{"formula": "W5Si3", "sg": "I4/mcm", "case": "one excess W atom, having taken the site of one Si, which it pushed off", "xc": "RPBE + dilute-defect thermodynamics", "remark": "not checked against measurements; may not be converged with the cell's size", "E_f,eff (low T, stoichiometric composition) [eV]": 5.09}